a-InGaZnO4 (cooling rate 3 K/ps), Ga atom (bonded to 5 O; 3.85 Å from the defect) at an O vacancy (charge 0; the missing O was bonded to 3 In; nearest metals In at 1.7 Å, In at 2.1 Å, In at 2.4 Å, Ga at 2.9 Å and Ga at 3.5 Å)
functional: r²SCAN
remark: not checked against measurements; a learned potential made the glass; with the core hole its sign may differ
ΔEB(Ga 1s, initial state) with respect to the pristine-film Ga average: 0.17 eV
ΔEB(Ga 1s, initial state) with respect to the same site in the defect-free cell: 0.11 eV

amorphous In-Ga-Zn oxide (In:Ga:Zn = 1:4:1), Ga atom (bonded to 4 O; 3.13 Å from the defect) at an O vacancy (charge 0; the missing O was bonded to 1 In and 2 Ga; nearest metals Ga at 1.3 Å, Ga at 1.7 Å, In at 2.5 Å, Ga at 3.1 Å and Ga at 3.4 Å)
functional: r²SCAN
remark: not checked against measurements; a learned potential made the glass; with the core hole its sign may differ
ΔEB(Ga 1s, initial state) with respect to the pristine-film Ga average: 0.03 eV
ΔEB(Ga 1s, initial state) with respect to the same site in the defect-free cell: 0.04 eV

amorphous indium gallium zinc oxide with an atomic ratio of In:Ga:Zn = 2:3:1, Ga atom (with a share of the trapped electrons; neighbours O at 1.89, 1.93 and 1.98 Å; nearest metal Ga at 2.59 Å; 1.46 Å from the defect) at an O vacancy (charge 0; the missing O was bonded to 1 In and 2 Ga; nearest metals Ga at 1.5 Å, Ga at 1.5 Å, In at 2.3 Å, Ga at 2.7 Å and Ga at 3.5 Å)
functional: r²SCAN
remark: not checked against measurements; a learned potential made the glass; with the core hole its sign may differ
ΔEB(Ga 1s, initial state) with respect to the pristine-film Ga average: 0.36 eV
ΔEB(Ga 1s, initial state) with respect to the same site in the defect-free cell: 0.11 eV

amorphous Ga2O3, Ga atom (bonded to 5 O; 3.68 Å from the defect) at an O vacancy (charge 0; the missing O was bonded to 3 Ga; nearest metals Ga at 1.5 Å, Ga at 1.6 Å, Ga at 2.5 Å, Ga at 3.3 Å and Ga at 3.3 Å)
functional: r²SCAN
remark: not checked against measurements; a learned potential made the glass; with the core hole its sign may differ
ΔEB(Ga 1s, initial state) with respect to the pristine-film Ga average: 0.21 eV
ΔEB(Ga 1s, initial state) with respect to the same site in the defect-free cell: 0.07 eV

amorphous indium gallium zinc oxide with an atomic ratio of In:Ga:Zn = 1:3:2, Ga atom (bonded to 4 O; 3.73 Å from the defect) at interstitial H (charge -1; as H on metal; nearest metals Zn at 1.7 Å, Zn at 2.1 Å, Ga at 2.5 Å, In at 3.2 Å and Zn at 3.4 Å)
functional: r²SCAN
remark: not checked against measurements; a learned potential made the glass; usually not the lowest form at this charge; without the cell's charged background, about 0.2 eV higher per unit of positive charge; with the core hole its sign may differ
ΔEB(Ga 1s, initial state) with respect to the pristine-film Ga average: -0.14 eV
ΔEB(Ga 1s, initial state) with respect to the same site in the defect-free cell: -0.28 eV

a-In-Ga-O (cation ratio In:Ga = 1:5), Ga atom (bonded to 6 O; to 5 O without the defect; 2.38 Å from the defect) at interstitial H (charge -1; as a hydroxyl; nearest metals Ga at 2.4 Å, Ga at 2.4 Å, In at 2.5 Å, In at 2.6 Å and Ga at 3.0 Å)
functional: r²SCAN
remark: not checked against measurements; a learned potential made the glass; metals trap two of the electrons, and in HSE06 such forms are almost never as stable as charge +1; without the cell's charged background, about 0.2 eV higher per unit of positive charge; with the core hole its sign may differ
ΔEB(Ga 1s, initial state) with respect to the pristine-film Ga average: -0.26 eV
ΔEB(Ga 1s, initial state) with respect to the same site in the defect-free cell: -0.01 eV

amorphous indium gallium zinc oxide with an atomic ratio of In:Ga:Zn = 5:1:6, Ga atom (bonded to 4 O; 3.09 Å from the defect) at interstitial H (charge -1; as H on metal; nearest metals Zn at 1.7 Å, In at 2.0 Å, In at 2.6 Å, Zn at 3.0 Å and Ga at 3.1 Å)
functional: r²SCAN
remark: not checked against measurements; a learned potential made the glass; usually not the lowest form at this charge; without the cell's charged background, about 0.2 eV higher per unit of positive charge; with the core hole its sign may differ
ΔEB(Ga 1s, initial state) with respect to the pristine-film Ga average: 0.61 eV
ΔEB(Ga 1s, initial state) with respect to the same site in the defect-free cell: 0.19 eV

amorphous indium gallium zinc oxide with an atomic ratio of In:Ga:Zn = 2:2:1, Ga atom (bonded to 5 O; 3.00 Å from the defect) at interstitial H (charge -1; as H on metal; nearest metals Ga at 1.7 Å, Zn at 1.8 Å, Zn at 2.7 Å, Ga at 3.0 Å and Ga at 3.1 Å)
functional: r²SCAN
remark: not checked against measurements; a learned potential made the glass; usually not the lowest form at this charge; without the cell's charged background, about 0.2 eV higher per unit of positive charge; with the core hole its sign may differ
ΔEB(Ga 1s, initial state) with respect to the pristine-film Ga average: -0.05 eV
ΔEB(Ga 1s, initial state) with respect to the same site in the defect-free cell: -0.05 eV

a-In-Ga-O (cation ratio In:Ga = 1:1), Ga atom (bonded to 4 O; 2.42 Å from the defect) at an O vacancy holding two H (charge +2; as one H on metal and a hydroxyl; the missing O was bonded to 1 In and 2 Ga; nearest metals Ga at 1.8 Å, Ga at 1.9 Å, In at 2.4 Å, Ga at 3.4 Å and In at 3.8 Å)
functional: r²SCAN
remark: not checked against measurements; a learned potential made the glass; without the cell's charged background, about 0.2 eV higher per unit of positive charge; with the core hole its sign may differ
ΔEB(Ga 1s, initial state) with respect to the pristine-film Ga average: 0.49 eV
ΔEB(Ga 1s, initial state) with respect to the same site in the defect-free cell: 0.43 eV

amorphous indium gallium zinc oxide with an atomic ratio of In:Ga:Zn = 1:1:2, Ga atom (bonded to 4 O; 3.85 Å from the defect) at an O vacancy holding one H (charge -1; as H on metal; the missing O was bonded to 2 In and 2 Zn; nearest metals In at 1.7 Å, Zn at 1.9 Å, Zn at 2.0 Å, Zn at 2.6 Å and Zn at 3.3 Å)
functional: r²SCAN
remark: not checked against measurements; a learned potential made the glass; it may ionize in a larger cell; metals trap two of the electrons, and in HSE06 such forms are almost never as stable as charge +1; includes a lasting rearrangement of the glass; without the cell's charged background, about 0.2 eV higher per unit of positive charge; with the core hole its sign may differ
ΔEB(Ga 1s, initial state) with respect to the pristine-film Ga average: -0.25 eV
ΔEB(Ga 1s, initial state) with respect to the same site in the defect-free cell: 0.20 eV

a-Ga-Zn-O (cation ratio Ga:Zn = 5:1), Ga atom (bonded to 5 O; 3.84 Å from the defect) at an O vacancy holding two H (charge +2; as one H on metal and a hydroxyl; the missing O was bonded to 2 Ga and 2 Zn; nearest metals Ga at 1.8 Å, Zn at 2.2 Å, Ga at 2.3 Å, Zn at 2.5 Å and Ga at 3.2 Å)
functional: r²SCAN
remark: not checked against measurements; a learned potential made the glass; without the cell's charged background, about 0.2 eV higher per unit of positive charge; with the core hole its sign may differ
ΔEB(Ga 1s, initial state) with respect to the pristine-film Ga average: -0.33 eV
ΔEB(Ga 1s, initial state) with respect to the same site in the defect-free cell: 0.07 eV

a-In-Ga-O (cation ratio In:Ga = 2:1), Ga atom (bonded to 4 O; 3.43 Å from the defect) at an O vacancy (charge +2; the missing O was bonded to 2 In and 2 Ga; nearest metals Ga at 2.2 Å, In at 2.6 Å, In at 2.7 Å, Ga at 2.7 Å and Ga at 3.4 Å)
functional: r²SCAN
remark: not checked against measurements; a learned potential made the glass; without the cell's charged background, about 0.2 eV higher per unit of positive charge; with the core hole its sign may differ
ΔEB(Ga 1s, initial state) with respect to the pristine-film Ga average: -0.05 eV
ΔEB(Ga 1s, initial state) with respect to the same site in the defect-free cell: 0.12 eV

amorphous indium gallium zinc oxide with an atomic ratio of In:Ga:Zn = 4:2:3, Ga atom (bonded to 4 O; 3.99 Å from the defect) at interstitial H (charge +1; as a hydroxyl; nearest metals Zn at 2.4 Å, In at 2.5 Å, Zn at 2.6 Å, In at 2.7 Å and Ga at 3.0 Å)
functional: r²SCAN
remark: not checked against measurements; a learned potential made the glass; without the cell's charged background, about 0.2 eV higher per unit of positive charge; with the core hole its sign may differ
ΔEB(Ga 1s, initial state) with respect to the pristine-film Ga average: -0.16 eV
ΔEB(Ga 1s, initial state) with respect to the same site in the defect-free cell: 0.09 eV

amorphous indium gallium zinc oxide with an atomic ratio of In:Ga:Zn = 1:2:1, Ga atom (with a share of the trapped electrons; neighbours O at 1.84, 1.84 and 1.89 Å; nearest metal In at 2.59 Å; 1.61 Å from the defect) at an O vacancy (charge 0; the missing O was bonded to 1 In, 1 Ga and 1 Zn; nearest metals Ga at 1.6 Å, Zn at 1.8 Å, In at 2.0 Å, Zn at 3.4 Å and Ga at 3.5 Å)
functional: r²SCAN
remark: not checked against measurements; a learned potential made the glass; with the core hole its sign may differ
ΔEB(Ga 1s, initial state) with respect to the pristine-film Ga average: 0.02 eV
ΔEB(Ga 1s, initial state) with respect to the same site in the defect-free cell: 0.45 eV

amorphous indium gallium zinc oxide with an atomic ratio of In:Ga:Zn = 4:1:1, Ga atom (bonded to 4 O; 2.60 Å from the defect) at an O vacancy (charge +2; the missing O was bonded to 3 In and 1 Ga; nearest metals In at 2.2 Å, In at 2.4 Å, Ga at 2.6 Å, In at 2.8 Å and In at 3.8 Å)
functional: r²SCAN
remark: not checked against measurements; a learned potential made the glass; without the cell's charged background, about 0.2 eV higher per unit of positive charge; with the core hole its sign may differ
ΔEB(Ga 1s, initial state) with respect to the pristine-film Ga average: 0.14 eV
ΔEB(Ga 1s, initial state) with respect to the same site in the defect-free cell: 0.20 eV

amorphous indium gallium zinc oxide with an atomic ratio of In:Ga:Zn = 3:1:1, Ga atom (neighbours O at 1.86, 1.87, 1.94 and 1.96 Å; H at 1.67 Å; nearest metal Ga at 3.07 Å; 1.67 Å from the defect) at interstitial H (charge -1; as H on metal; nearest metals Ga at 1.7 Å, In at 1.8 Å, Zn at 2.7 Å, In at 3.2 Å and In at 3.3 Å)
functional: r²SCAN
remark: not checked against measurements; a learned potential made the glass; usually not the lowest form at this charge; without the cell's charged background, about 0.2 eV higher per unit of positive charge; with the core hole its sign may differ
ΔEB(Ga 1s, initial state) with respect to the pristine-film Ga average: -0.14 eV
ΔEB(Ga 1s, initial state) with respect to the same site in the defect-free cell: -0.27 eV

a-In-Ga-O (cation ratio In:Ga = 1:2), Ga atom (bonded to 4 O; to 5 O without the defect; 2.49 Å from the defect) at an O vacancy holding two H (charge +2; as one H on metal and a hydroxyl; the missing O was bonded to 1 In and 2 Ga; nearest metals Ga at 1.8 Å, In at 2.1 Å, Ga at 2.2 Å, In at 3.3 Å and Ga at 3.6 Å)
functional: r²SCAN
remark: not checked against measurements; a learned potential made the glass; the structure isn't a minimum in HSE06; without the cell's charged background, about 0.2 eV higher per unit of positive charge; with the core hole its sign may differ
ΔEB(Ga 1s, initial state) with respect to the pristine-film Ga average: -0.06 eV
ΔEB(Ga 1s, initial state) with respect to the same site in the defect-free cell: 0.16 eV